Calculated properties

clean tungsten (110) surface, reaction Ta(NtBu)(NMe2)3 → C10H26N4Ta* + H* (by C-H scission; Ta(NtBu)(NMe2)3 = (tert-butylimido)tris(dimethylamido)tantalum) at a full inhibitor layer of butanethiol (bound by BuSH → C4H9* + S* + ½ H2; 2.7 per nm²), A = 1.48 nm² per cell
functional: r2SCAN+rVV10
atoms-in-molecules (AIM) charge of the reacting W atom at the transition state: 0.29 e
atoms-in-molecules (AIM) charge of the reacting C atom at the transition state: 0.56 e
atoms-in-molecules (AIM) charge of the reacting H atom at the transition state: -0.26 e